Computed values

α-cristobalite SiO2(101) with 4.9 single silanols per nm², band of the symmetric N-C stretch of CH3 bonded to N (3 modes per cell) at the reacting site after the step Mg-O-H* + Hf(NMe2)4 → Mg-O-Hf(NMe2)3* + HNMe2 (earlier: MgCp2 binds at O-H and loses Cp as CpH, then H2O replaces the grafted group's Cp with OH, releasing CpH), 1.6 nm² cell / r2SCAN+rVV10 (remark: such values missed their lab check in r2SCAN+rVV10; the product may have lower forms) / ω_harm (lowest mode of the band): 936 1/cm / highest harmonic normal-mode frequency within the band: 983 1/cm / harmonic frequency (E ⊥ surface): 975 1/cm / harmonic IR band position for light polarized parallel to the surface: 957 1/cm